- free-standing TiO₂(110) thin film (rutile, P42/mnm, 6 cation layers), p(2×1), clean surfaces, 2 Lu on Ti sites plus 1 O vacancy per 38 Å², dopants one cation layer below the surface: r2SCAN on r2SCAN+rVV10 geometries (remark: not checked against measurements) solution energy (taking up bixbyite Lu2O3 and giving off rutile TiO2) 0.739 eV per Lu, vacuum-level offset of the doped film minus that of the undoped film (dopant-side face relative to the opposite face) 0.27 eV
- a free-standing (101) film of 6 cation layers cut from tetragonal (P42/nmc) ZrO2, indexed on a 3.6 × 3.6 × 5.2 Å cell, bare, doped with 2 Lu for Zr and 1 O vacancy per 45 Å² cell, dopants in the second cation layer: LDA on r2SCAN+rVV10 geometries (remark: not checked against measurements) E_sol(Lu), bixbyite Lu₂O₃ consumed, monoclinic ZrO₂ released -0.439 eV per Lu, vacuum-level offset of the doped film minus that of the undoped film (dopant-side face relative to the opposite face) -0.89 eV